DFT results

LDA run on trigonal PdTeSe (P3m1) finished: lattice parameter a = 3.876 Å, lattice constant c = 4.846 Å
PBE+D3 run on trigonal Ga2CS (P3m1), neutral v_Ga defect (4-fold site), under +2% of biaxial strain in the (0001) plane (on the ordered crystal's own axes), 36-atom cell, from the pure elements (remark: doubtful: it includes the strain energy of another functional's geometry) finished: formation energy E_f = 3.02 eV
LDA run on orthorhombic MoHf3N4 (Pmn21), Nb_Hf defect (site 1 of 3), 8.33% Nb finished: lattice parameter a = 5.691 Å, length of lattice vector b = 5.954 Å, lattice constant c = 5.140 Å, mean dopant–neighbour distance over the 6 closest atoms = 2.204 Å, change in average atomic volume = -0.614 %
rev-vdW-DF2 run on (11-20) rhombohedral Al2PAs surface (R3m), 5.9 Å film finished: electron affinity χ = 5.30 eV
GGA-PBEsol run on monoclinic WTa (P2/m), Nb_Ta defect (next to 2 Ta and 6 W), 1 in 16 finished: substitutional energy = 0.04 eV
GGA-PBE run on (110) orthorhombic GeSiO4 surface (C2221), 15.2 Å film finished: ionization energy = 8.22 eV
HSE06@PBE run on monoclinic PtSnS4 (P2/m), 2D form, 1 layer finished: ionization energy = 6.69 eV
r²SCAN run on Au2O3 (Fdd2), (010) surface, 9.6 Å film finished: surface energy = 1.42 J/m^2
LAK run on cubic TeSe3 (Im-3m) (remark: doubtful) finished: ΔE_mix vs. Pm-3m Te and Pm-3m Se = -34.37 meV/atom
HSE run on ScSnGeSbSe5 (P3m1) finished: calculated Eg = 0.89 eV
r²SCAN run on EuSrAsI (R3m) finished: net spin moment = 1.75 μB per atom
WC run on Ti2CrN3 (P-3m1), W substituting for Ti, 25% W finished: DOS within ~0.4 eV of EF = 0.477 states/eV per atom, electron spin polarization in an energy window around EF = -0.87 %, M_tot per cell = 4.34 μB, largest on-site spin moment = 2.200 μB
r²SCAN run on trigonal IrRb2F6 (P-3m1), neutral Ir_i defect, 27-atom cell, from the pure elements (remark: doubtful: it includes the strain energy of another functional's geometry) finished: formation energy E_f = 2.84 eV
WC run on (100) tetragonal FeNaAs surface (P4/nmm), 9.7 Å film (remark: doubtful) finished: calculated Eg = 0.00 eV
HSE06+D3(BJ)-ATM run on thortveitite-type Mg2As2O7, Si_As defect, 1 in 6 finished: calculated maximum bandgap in the neighbourhood of the Fermi energy = 3.373 eV, calculated highest occupied to lowest unoccupied eigenvalue gap = 1.727 eV, M_tot per cell = 1 μB, largest on-site spin moment = 0.384 μB
HSEsol run on monoclinic SnGe2Si3N8 (C2/m), In_Ge defect, 12.5% In (remark: doubtful: the moment doesn't fit the electron count, so bands are partly filled on this k-mesh) finished: calculated maximum bandgap in the neighbourhood of the Fermi energy = 2.101 eV, calculated highest occupied to lowest unoccupied eigenvalue gap = 0.000 eV, M_tot per cell = 0.750 μB, largest on-site spin moment = 0.117 μB